MnFe3 (No. 166), under uniaxial strain of -1.2% in the [0001] direction by PET-OMat-S (machine-learned potential) → energy relative to the unstrained structure 1.302 meV per atom, uniaxial stress σ (positive in tension) -3.249 GPa
Sr2OTe (No. 129), at p = 8 GPa by hybrid DFT (HSE06) → calculated E_g 2.5 eV
CrPt7 (No. 225) by DFT (PBEsol) → magnetic moment per atom 0.4 μB/atom
MnOs6Ga6 (No. 71) by TM → magnetic moment per atom 0.5 μB/atom
SrMgAuSi2 (I-4m2) by DFT-LDA → calculated E_g 0.0 eV
MgCd3Zn2Te6 (No. 8) by MACE-MPA-0 (machine-learned potential) → E_form -0.5 eV per atom
WMnFeGa (No. 215) by DFT-LDA (remark: doubtful: it includes the strain energy of another functional's geometry) → E_form -0.1 eV per atom
HP1-SiS2, uniaxial strain ∥ [001]: -3.6%, transverse dimensions constant by HSE06+D3 → calculated E_g^dir 4.366 eV, hole eff. mass (directional harmonic avg.) 1.256 m0, energy relative to the unstrained structure 7.229 meV per atom, uniaxial stress σ (positive in tension) -2.707 GPa